We ran Boltzmann equation in PET-MAD, on a structure that the potential relaxed and DFT didn't on Fr3CuSi4 (Pmmn) (temperature: 300) and found that its coherence (tunnelling) conductivity normalised to total κ_L at 300 K (BTE, MLIP force constants) is 13 %, its four-phonon scattering fraction for heat-carrying phonons at 300 K (BTE, MLIP) is 10 % and its κ-weighted median phonon MFP (MLIP, BTE, 300 K) is 5.1 nm.
We ran r2SCAN+rVV10 on In3Te4I (#8) and found that its volume per atom is 37.1 A^3/atom.